{"formula": "a-HfO₂ with a surface OH coverage of 6.7 per nm²", "case": "hexanethiol adsorbed, slab cell with a surface area of 1.19 nm²", "xc": "r²SCAN+rVV10", "remark": "one patch of a glass that a learned potential made", "change in the cell's dipole moment on adsorption (positive if its positive end points outward) [e Å]": 0.06, "ZPVE contribution to the adsorption energy [eV]": 0.04, "harmonic adsorption entropy at 250 °C and 1 bar [J/(mol K)]": -192}
{"formula": "amorphous In-Ga-Zn oxide (In:Ga:Zn = 2:1:1)", "case": "Ga atom (bonded to 4 O; 2.84 Å from the defect) at an O vacancy (charge 0; the missing O was bonded to 2 In and 1 Ga; nearest metals In at 1.6 Å, In at 1.8 Å, In at 2.7 Å, Ga at 2.8 Å and Ga at 3.4 Å)", "xc": "r²SCAN", "remark": "such values missed their lab check; a learned potential made the glass", "NQCC C_Q for Ga-71 [MHz]": 31.3, "quadrupole asymmetry parameter η": 0.33}
{"formula": "interstitial C at the Σ5 (210)[001] STGB in L1_2-ordered Al₃Sc", "case": "solute concentration at the boundary of 1 atom/1.12 nm²", "xc": "GGA-PBEsol", "remark": "not checked against measurements", "lowest segregation energy relative to an interstitial site in bulk Al₃Sc (negative = favored) [eV]": -0.37}
{"formula": "alpha-quartz silica", "case": "vacancy–fluorine complex (V_Si–F_O), charge -2, spin 1/2, about C1 symmetry, nucleus: Si with 4 O at 1.58 to 1.66 Å, 3.54 Å from the atom with the most spin", "xc": "HSE", "remark": "HSE06, which gave the structure, may spread the hole too far; the isotropic part lacks core polarization", "eigenvalue of A(²⁹Si) closest to zero [MHz]": -2.11, "²⁹Si A-tensor principal component of second-largest magnitude [MHz]": -2.60, "²⁹Si HF tensor principal value A_ii (largest in magnitude) [MHz]": -14.9}
{"formula": "beta-Si₃N₄ (0001) with 6.0 OH and 6.0 NH groups per nm²", "case": "tetrakis(dimethylamido)hafnium adsorbed, supercell area 1.50 nm², p_gas = 10 Pa", "xc": "transition-state theory on optB88-vdW//r²SCAN+rVV10", "remark": "not checked against measurements; the slab has a lower form", "common logarithm of the fraction of sites occupied by the intact molecule at equilibrium at 250 °C, disregarding reactions": -6.0}
{"formula": "Ga₂O₃ in the amorphous state", "case": "O atom (neighbours Ga at 1.78 Å (which has 5 O), Ga at 1.78 Å (4 O)), melt-quench model no. 2, without defects, 1 eV smearing, energy calibration from the experimental ZnO peak position", "xc": "r²SCAN with a full core hole", "remark": "such values missed their lab check; a learned potential made the glass", "onset energy of the oxygen K-edge NEXAFS spectrum at the 0.25 Mb level [eV]": 531.76, "centroid energy of the O K-edge absorption spectrum between 528 and 548 eV [eV]": 538.74, "O K-edge XANES peak energy (peak 1 of 3) [eV]": 533.5, "position of the 2nd of 3 oxygen K-edge absorption peaks [eV]": 537.5, "O K-edge XANES peak position (peak 3 of 3) [eV]": 546.3}
{"formula": "CoSi2", "sg": "Fm-3m", "case": "cleavage on the (311) plane, fluorite-type structure", "xc": "r²SCAN", "remark": "this method missed its lab check; may be of another magnetic state; r2SCAN probably overstates the clean faces' magnetism; leaves out plastic flow and lattice trapping", "Griffith K_Ic for the least tough crack-front direction [MPa m^0.5]": 0.99, "Griffith K_Ic for the toughest crack-front direction [MPa m^0.5]": 1.02}
{"formula": "Lu₄Rh₇Ge₆", "sg": "Im3̄m", "case": "r2SCAN-relaxed structure", "xc": "LAK + Boltzmann transport with a constant mean free path", "remark": "the same calculation in r2SCAN missed its lab check; the mean Hall coefficient's sign depends on the scattering that is assumed", "apparent carrier concentration from the magnitude of the mean Hall coefficient at 295 K [×10²² cm⁻³]": 1.31, "Hall mobility μ_H at 295 K per nanometer of mean free path [cm²/Vs]": 2.16}
{"formula": "SnF4(001)", "case": "reaction Sn* + 4 F* + HI(g) → Sn vacancy + SnF3I(g) + HF(g) at a top Sn atom (originally bonded to 6 F), 1.65 nm² cell", "xc": "rev-vdW-DF2//r²SCAN+rVV10", "remark": "r2SCAN+rVV10 missed its lab check on which materials etch", "overall reaction energy, normalised to the number of atoms removed [eV]": 2.52}
{"formula": "Ga-site W with added H close to the a-HfO₂/a-InGa₃Zn₂O₈ interface", "case": "distance from interface 1 into the amorphous InGa₃Zn₂O₈: 1.5 Å", "xc": "HSE", "remark": "one site in one model; includes a wider rearrangement of the stack; not checked against measurements", "passivation reaction energy at the midgap Fermi level of amorphous InGa₃Zn₂O₈, chemical potential set by H₂ molecules (negative if exothermic) [eV]": -2.86}
{"formula": "the gas-phase dissociative ionization e⁻ + WCl2(OH) → WCl(OH)⁺ + Cl + 2 e⁻", "xc": "ωB97M-V//ωB97X-D3(BJ)", "remark": "not checked against measurements", "E_th (thermochemical, 0 K) [eV]": 11.84}
{"formula": "amorphous ternary oxide containing gallium and zinc in a mole ratio of 5 to 1", "case": "Ga atom (bonded to 4 O; 3.63 Å from the defect) at an O vacancy holding two H (charge +2; as one H on metal and a hydroxyl; the missing O was bonded to 2 Ga and 2 Zn; nearest metals Ga at 1.8 Å, Zn at 2.2 Å, Ga at 2.3 Å, Zn at 2.5 Å and Ga at 3.2 Å)", "xc": "LAK on r²SCAN geometries", "remark": "such values missed their lab check; a learned potential made the glass", "NQCC C_Q for Ga-71 [MHz]": 11.1}
{"formula": "the aqueous cleavage of the Sn-N bond of Sn(OH)3-NHSn(OH)3 (a cluster model of the oxidised surface of a nitride of Sn) by OH⁻", "case": "3 further explicit waters, etchant at 1 mol/L, hydrolysis", "xc": "ωB97M-V/SMD//B3LYP-D4", "remark": "this method missed its lab check; includes the metal's uptake of water; the metal may hold too few waters; forms with a further bridge, which can be much lower, were left out", "ΔE_elec of the reactant complex vs. separated reactants [kJ/mol]": -245.0, "ZPE-uncorrected electronic energy of the Sn–N scission saddle point relative to the separated-reactant limit [kJ/mol]": -183.1, "ΔE_el(separated reactants → product complex) [kJ/mol]": -242.5}
{"formula": "a free-standing (-111) film of 5 cation layers cut from monoclinic (P21/c) ZrO2", "case": "with 5 H2O taken up on each face per 44 Å² cell", "xc": "r²SCAN+rVV10", "remark": "the same calculation in HSE06 missed its lab check; some molecules are loosely bound and turn easily; sensitive to the arrangement of H; the k-mesh can miss a band edge", "IE from the bulk valence band edge (two-face mean) [eV]": 5.76}
{"formula": "clean α-Al₂O₃(0001)", "case": "surface Al atom (bonded to 3 O, and to F of the adsorbate; 0.4 Å above the adsorbate-free surface's top heavy atom; one of 2 alike) beside reacted NF3 (split into NO (with O from the slab, with no bond to the surface) and 3 × F (on Al)), adsorbate coverage of 0.73 per nm²", "xc": "PBEsol ΔSCF on r²SCAN+rVV10 geometries", "remark": "its lab check passed, but had no case like this; other products may be lower", "Al 2p3/2 BE shift from the substrate signal [eV]": -0.41}
{"formula": "InGaZnO₄ in the amorphous state", "case": "Zn atom (bonded to 5 O; to 4 O without the defect; 3.35 Å from the defect) at interstitial H (charge -1; as H on metal; nearest metals In at 1.9 Å, Ga at 2.0 Å, Zn at 2.6 Å, Ga at 3.1 Å and Zn at 3.4 Å)", "xc": "HSE06 on r²SCAN geometries", "remark": "such values missed their lab check; a learned potential made the glass; usually not the lowest form at this charge", "⁶⁷Zn quadrupole coupling constant (C_Q) [MHz]": -29.1}